Simulation summary

At the one-shot HSE06 on r2SCAN+rVV10 orbitals and geometries level, a free-standing (112) film of 6 cation layers cut from anatase (I41/amd) TiO2 (in-plane lattice relaxed, with areas as cut, bare) (remark: not checked against measurements; these methods wrongly put other TiO2 phases below rutile) shows an energy relative to the bulk rutile (P42/mnm) phase of 168.1 meV per cation and an energy of the crystal that it was cut from relative to the bulk rutile (P42/mnm) phase of -90.5 meV per cation.